cesium cadmium arsenide CsCdAs [P4/nmm, No. 129], (100) surface, 6.9 Å film / HSE06 hybrid DFT / electron affinity χ 2.47 eV
Ba<sub>4</sub>TeI<sub>4</sub> [C2/m, No. 12], (110) surface, 9.2 Å film / HSE06 hybrid DFT (remark: doubtful: this k-mesh is coarse for a metal) / ionization energy 2.71 eV
CdHg<sub>3</sub>STe<sub>3</sub> [R3m, No. 160], In replacing Cd (In<sub>Cd</sub>), 1 in 4 / HSE06 hybrid DFT (remark: doubtful: it includes the strain energy of another functional's geometry) / energy of substitution 0.68 eV
orthorhombic iron disilicide / DD-PBE0 / theoretical largest E<sub>g</sub> near the Fermi energy 0.985 eV / theoretical E<sub>LUMO</sub> − E<sub>HOMO</sub> 0.985 eV; vs observed: band gap 0.85 eV (β, direct, approximate)
copper indium sulfide (CuInS<sub>2</sub>) [R3m, No. 160], (11-20) surface, 9.7 Å film / PET-MAD-S 1.6+D3(BJ) (machine-learned potential) / specific surface energy 0.60 J m⁻²
alpha-TiAu, (100) surface, 9.9 Å film / HISS / vacuum work function 3.62 eV
AgAlSSe [I2<sub>1</sub>2<sub>1</sub>2<sub>1</sub>, No. 24] / DD-RSH-CAM / theoretical largest E<sub>g</sub> near the Fermi energy 3.208 eV / theoretical E<sub>LUMO</sub> − E<sub>HOMO</sub> 3.208 eV
BaAuSn intermetallic [P-6m2, No. 187], (11-20) surface, 9.8 Å film / SG4 / average DOS within approximately ±0.2 eV of the Fermi level 0.589 states/eV per atom
Pt<sub>5</sub>Ni intermetallic [P-62m, No. 189], (10-10) surface, 4.1 Å film / HISS (remark: doubtful: it includes the strain energy of another functional's geometry) / specific surface energy 1.83 J m⁻²
ScRu<sub>2</sub>CoGa<sub>4</sub> intermetallic [R-3m, No. 166], (11-20) surface, 4.2 Å film / r2SCAN+rVV10 / theoretical energy band gap 0.00 eV
Ga2Al2N3As [Cm], neutral Ga vacancy (site 4 of 4), 32-atom cell / r2SCAN+SOC / average DOS within approximately ±0.4 eV of the Fermi level 0.074 states/eV per atom
RuNi<sub>3</sub>Cu<sub>2</sub> intermetallic [P3m1, No. 156], (11-20) surface, 5.1 Å film / HISS / theoretical energy band gap 0.00 eV
ZrAu<sub>2</sub>Al intermetallic [P6<sub>3</sub>/mmc, No. 194], (10-10) surface, 7.6 Å film / r2SCAN meta-GGA / nearest-neighbor distance averaged over all atoms 2.679 Å / distance between the top and bottom atomic planes of the slab 6.198 Å / shortest interatomic distance d<sub>min</sub> 2.598 Å
Ti4Ni2P3 [Amm2], (010) surface, 10.7 Å film / r2SCAN+rVV10 / theoretical energy band gap 0.00 eV
LiMg<sub>3</sub>W<sub>2</sub>Pd<sub>18</sub> intermetallic [I4mm, No. 107] / r2SCAN meta-GGA / average DOS within approximately ±0.4 eV of the Fermi level 0.681 states/eV per atom / ΔE<sub>mix</sub> vs. P4/mmm Mg<sub>2</sub>WPd<sub>9</sub> and P4/mmm Li<sub>2</sub>WPd<sub>9</sub> 2.454 meV/atom
ZrHf2SeS5 [Cm] / rev-vdW-DF2 / bulk modulus B<sub>0</sub> 37 GPa